Formula & Symmetry & Method & Total magnetic moment per atom [μ_B/atom] \\
\hline
Ca2NiSi3 & Pmmn & DFT-PBEsol & 0.00 \\